Computed values

r²SCAN+rVV10 gives the monoclinic SrAl2O4(001) surface (P2_1, #4) (remark: from the mean of two faces 1.4 eV apart; about 0.6 eV more on a face of like energy) a CBM depth below vacuum (semi-local functional) of 1.68 eV and an IE (semilocal DFT) of 6.58 eV.